Calculated properties

Within PBE+D3(BJ), Nb2Se3Te [P3m1] (P3m1 configuration, 20% heteroatomic pairs) is found to have a N(E) within ~0.4 eV of EF of 0.734 states/eV per atom.

Within DFT (LDA), cementite (Fe3C) is found to have a N(E) within ~0.4 eV of EF of 0.804 states/eV per atom, a spin polarisation near the Fermi level of -28.60 % and a largest single-site spin moment (m_max) of 2.087 Bohr magnetons.

Within DFT-PBEsol, ZrTi6N7 [C2/m] (biaxially strained by +0.8% in the (001) plane) is found to have a N(E) within ~0.4 eV of EF of 0.404 states/eV per atom, a strain energy Es of 2.168 meV per atom and an average of the two in-plane principal stresses (tension taken as positive) of 4.502 GPa.

Within AM05, Ir7Ge2Si2 [P3m1] is found to have a N(E) within ~0.4 eV of EF of 0.529 states/eV per atom.

Within DFT-PBE, Al4HfZrC5 [R3m] (biaxially strained by -0.8% in the (0001) plane) is found to have a N(E) within ~0.4 eV of EF of 0.155 states/eV per atom, a strain energy Es of 2.205 meV per atom and an average of the two in-plane principal stresses (tension taken as positive) of -3.797 GPa.

Within DFT (LDA), K3W4O12 [Im-3m] (under 12 GPa) (remark: doubtful) is found to have a N(E) within ~0.4 eV of EF of 0.160 states/eV per atom.

Within DFT (r2SCAN), Ta5W2C7 [R-3m] (under uniaxial strain of +1% in the [1-100] direction) is found to have a N(E) within ~0.4 eV of EF of 0.345 states/eV per atom, a strain energy Es of 1.540 meV per atom and a uniaxial stress (tension positive) of 4.487 GPa.

Within DFT (r2SCAN), TiVCo2Si2 [Pmn2_1] (biaxially strained by -1.5% in the (001) plane) is found to have a N(E) within ~0.4 eV of EF of 0.697 states/eV per atom, a strain energy Es of 6.489 meV per atom and an average of the two in-plane principal stresses (tension taken as positive) of -5.813 GPa.